Crystal	Space group	Method	E_f [eV/atom]
gallium tin fluoride Ga3Sn5F19	I4cm, tetragonal	r2SCAN meta-GGA	-2.6